MgHgSe2 [P-4m2] by HSEsol -> calculated electronic band gap 1.51 eV
AlW3 [Immm], +3.6% [001] uniaxial strain, lateral dimensions fixed by PET-OMAD-S (machine-learned potential) -> energy relative to the unstrained structure 20.90 meV/atom, uniaxial normal stress (compression negative) 11.68 GPa
F3Li3Ni4O4 [I4/mmm] by PBE+U -> E_form -2.05 eV atom⁻¹
InN5Sc4 [C2/m] by PBE -> E_form -1.43 eV atom⁻¹
Hf2S3Se [P3m1], at a pressure of 2 GPa by PBE+D3(BJ) -> lattice constant a 3.599 Å, c lattice constant 11.33 Å, crystallographic density Dx 6.953 g/cm^3, average distance from each atom to its closest neighbor 2.550 Å, d_min(S–first shell) 2.522 Å, longest S–neighbour distance in the first coordination sphere 2.536 Å
B4N3P [Pmm2] by r²SCAN (remark: doubtful) -> mh* (harmonic average over directions) 0.421 mₑ
Ga6S2Se3Te [P321], -3.6% (0001) biaxial strain by HSE06@PBE -> calculated electronic band gap 2.13 eV
Sr3Ti2SnO9 [P4/mmm] by PBEsol -> lattice constant a 3.959 Å, c lattice constant 11.84 Å, crystallographic density Dx 5.560 g/cm^3, average distance from each atom to its closest neighbor 2.116 Å, d_min(O–first shell) 1.920 Å, longest O–neighbour distance in the first coordination sphere 2.066 Å
FeLiO2 [Fd-3m] by PBE+U -> maximum local spin moment 4.280 μ_B [lab value: FeLiO2 (tetragonal, I41/amd): ordered moment 4.5 μB (for Fe, 77 K)]
Ge5N8Si [I-4], +2% (001) biaxial strain by PET-OMAD-S (machine-learned potential) -> cell volume per atom 11.2 A^3/atom
O3W [P4/nmm], under +1.5% shear between [001] and [110] by GLLB-SC (remark: doubtful) -> mh* (harmonic average over directions) 1.873 mₑ
CoGe2Ir [P21] by PBE -> E_form -0.16 eV atom⁻¹